DFT results

Calculations on monoclinic Co2 Ni1 O4 Pd1 (space group #10) (-2.25% equibiaxial strain in (100), other strain components zero) with CHGNet 0.3.0 (machine-learned potential) yield an E_strained − E_unstrained of 17.19 meV per atom and an avg. in-plane stress (+ = tension) of -12.98 GPa.

With PET-MAD-S 1.6 (machine-learned potential), we obtain for eta2-AlCu (+1.2% (100) biaxial strain) an E_strained − E_unstrained of 2.833 meV per atom and an avg. in-plane stress (+ = tension) of 2.769 GPa.

With MACE-MPA-0 (machine-learned potential), we obtain for orthorhombic Ni2 O4 Zn1 (space group #74) (-0.75% uniaxial strain parallel to [100]) (remark: doubtful) an E_strained − E_unstrained of -0.453 meV per atom and a uniaxial normal stress (compression negative) of 1.431 GPa.

Calculations on zinc-blende BP (space group #216) (-1.5% (001) biaxial strain) with MACE-MPA-0 (machine-learned potential) yield an E_strained − E_unstrained of 3.376 meV per atom and an avg. in-plane stress (+ = tension) of -3.155 GPa.

With PBE+D3(BJ), we obtain for rhombohedral Bi2 Te3 (space group #166) (-2.25% equibiaxial strain in (0001), other strain components zero) an E_strained − E_unstrained of 11.66 meV per atom and an avg. in-plane stress (+ = tension) of -2.441 GPa.

With PBE+D3(BJ), we obtain for monoclinic Se4 Sn1 Zr1 (space group #10) (-3% (100) biaxial strain) an E_strained − E_unstrained of 15.05 meV per atom and an avg. in-plane stress (+ = tension) of -3.206 GPa.

With MACE-MPA-0 (machine-learned potential), we obtain for tetragonal Ge2 Hf1 O8 Zr1 (space group #82) (-1% uniaxial strain parallel to [110]) an E_strained − E_unstrained of 0.925 meV per atom and a uniaxial normal stress (compression negative) of -2.707 GPa.

With PBEsol, we obtain for rhombohedral Al1 Cd1 In1 O4 (space group #160) (+1.6% (11-20) biaxial strain) an E_strained − E_unstrained of 4.545 meV per atom and an avg. in-plane stress (+ = tension) of 3.912 GPa.

Calculations on trigonal Cd3 Se4 Zn1 (space group #156) (under +1.5% shear between [11-20] and [1-100]) with Stillinger-Weber (force field) yield an E_strained − E_unstrained of 0.613 meV per atom and a shear component of the stress tensor of 0.505 GPa.

Calculations on rhombohedral K1 O3 Rb1 Sn2 (space group #166) (+1% equibiaxial strain in (0001), other strain components zero) with SevenNet-0+D3(BJ) (machine-learned potential) yield an E_strained − E_unstrained of 1.258 meV per atom and an avg. in-plane stress (+ = tension) of 0.900 GPa.

With MACE-MPA-0 (machine-learned potential), we obtain for monoclinic As2 Br2 Hg1 In2 (space group #5) (under +3.38% shear between [001] and [010]) (remark: doubtful: it relaxed to a cell whose proportions differ from the given one's by over 8%) an E_strained − E_unstrained of 0.748 meV per atom and a shear component of the stress tensor of 0.208 GPa.

Calculations on tetragonal Ba1 Se3 (space group #113) (+1.5% uniaxial strain parallel to [100]) with LDA yield an E_strained − E_unstrained of 0.588 meV per atom and a uniaxial normal stress (compression negative) of 0.573 GPa.

Calculations on trigonal Mo2 N4 W1 Zr1 (space group #164) (-1.5% (11-20) biaxial strain) with PBE yield an E_strained − E_unstrained of 10.54 meV per atom and an avg. in-plane stress (+ = tension) of -10.34 GPa.

With SevenNet-0 (machine-learned potential), we obtain for rhombohedral O1 Zr3 (space group #155) (uniaxial [11-20] strain of -3%, laterally clamped) an E_strained − E_unstrained of 7.405 meV per atom and a uniaxial normal stress (compression negative) of -4.665 GPa.

With MACE-MPA-0 (machine-learned potential), we obtain for monoclinic Ge2 S5 Sb2 (space group #8) (+1% (001) biaxial strain) an E_strained − E_unstrained of 0.955 meV per atom and an avg. in-plane stress (+ = tension) of 0.597 GPa.

Calculations on vacancy-ordered double perovskite Rb2SnBr6 (space group #225) (+3% (110) biaxial strain) with r2SCAN yield an E_strained − E_unstrained of 4.365 meV per atom and an avg. in-plane stress (+ = tension) of 0.674 GPa.

Calculations on monoclinic Na2CO3 (-0.75% (001) biaxial strain) with PBEsol+D3(BJ) yield an E_strained − E_unstrained of 0.490 meV per atom and an avg. in-plane stress (+ = tension) of -0.955 GPa.

Calculations on antifluorite Na2S (+1% (001) biaxial strain) with PET-OMat-S+D3(BJ) (machine-learned potential) yield an E_strained − E_unstrained of 0.858 meV per atom and an avg. in-plane stress (+ = tension) of 0.601 GPa.

With MACE-MPA-0 (machine-learned potential), we obtain for monoclinic Ag3 Cu3 Sn2 (space group #6) (-1% (100) biaxial strain) an E_strained − E_unstrained of 0.937 meV per atom and an avg. in-plane stress (+ = tension) of -0.877 GPa.

With EAM (force field), we obtain for L12 Fe3Ni (space group Pm-3m) (+1% uniaxial strain along [001]) an E_strained − E_unstrained of 0.285 meV per atom and a uniaxial normal stress (compression negative) of 0.916 GPa.

With PBE, we obtain for Pb2HfTiO6 (space group Pmm2) (+1.6% biaxial strain in the (001) plane, other dimensions held) an E_strained − E_unstrained of 6.102 meV per atom and an avg. in-plane stress (+ = tension) of 4.591 GPa.

With MACE-MPA-0 (machine-learned potential), we obtain for orthorhombic Pt1 Sn4 (space group #68) (+2% (001) biaxial strain) an E_strained − E_unstrained of 5.915 meV per atom and an avg. in-plane stress (+ = tension) of 1.862 GPa.

With SevenNet-l3i5 (machine-learned potential), we obtain for trigonal As2 Mn2 Sr1 (space group #164) (+1.6% equibiaxial strain in (0001), other strain components zero) an E_strained − E_unstrained of 3.612 meV per atom and an avg. in-plane stress (+ = tension) of 1.622 GPa.

With PET-OMat-S (machine-learned potential), we obtain for orthorhombic Hf1 Mn1 V1 (space group #74) (-1% uniaxial strain parallel to [001]) an E_strained − E_unstrained of 0.573 meV per atom and a uniaxial normal stress (compression negative) of -1.177 GPa.

Calculations on tetragonal As1 Cl2 Fe4 P1 (space group #99) (+3% (001) biaxial strain) with PBE+D3(BJ) (remark: doubtful) yield an E_strained − E_unstrained of 13.60 meV per atom.

Calculations on monoclinic Bi4 Pb7 Se13 (space group #12) (-0.5% uniaxial strain parallel to [100]) with PET-OMAD-S (machine-learned potential) yield an E_strained − E_unstrained of 0.077 meV per atom and a uniaxial normal stress (compression negative) of -0.171 GPa.

With r2SCAN, we obtain for tetragonal Al1 In2 Sb3 (space group #119) (-0.5% (001) biaxial strain) an E_strained − E_unstrained of 0.354 meV per atom and an avg. in-plane stress (+ = tension) of -0.348 GPa.

Calculations on a 2D sheet of Hf1 O2 (in-plane ε_xx = ε_yy = +1.2%) with PBE yield an E_strained − E_unstrained of 5.103 meV per atom and a mean normal membrane stress (tension positive) of 2.353 N/m.

Calculations on InGaP2 (space group P3m1) (-2% uniaxial strain along [1-100]) with PET-MAD-S 1.6 (machine-learned potential) yield an E_strained − E_unstrained of 2.955 meV per atom and a uniaxial normal stress (compression negative) of -2.050 GPa.

With PET-OMAD-S (machine-learned potential), we obtain for rutile MgF2 (space group P42/mnm) (-1.2% biaxial strain in the (001) plane) an E_strained − E_unstrained of 1.862 meV per atom and an avg. in-plane stress (+ = tension) of -2.294 GPa.

With PET-MAD-S 1.6 (machine-learned potential), we obtain for tetragonal Br2 Cl1 Cs1 Pb1 (space group #123) (+1% (110) biaxial strain) an E_strained − E_unstrained of 0.797 meV per atom and an avg. in-plane stress (+ = tension) of 0.315 GPa.

Calculations on rhombohedral Mn1 O3 Zr1 (space group #148) (+0.8% uniaxial strain parallel to [1-100]) with rigid-ion Morse (force field) yield an E_strained − E_unstrained of 0.480 meV per atom and a uniaxial normal stress (compression negative) of 1.490 GPa.